First-principles data

formula  functional  remark  Si 2p3/2 core-level binding energy of an interior atom about 4 Å below the surface (relative to vacuum, calibrated against one experimental peak) [eV]
bare Si(111), with adatoms and rest atoms (2×2)  r²SCAN ΔSCF on r²SCAN+rVV10 geometries  the real surface's full reconstruction is left out  104.08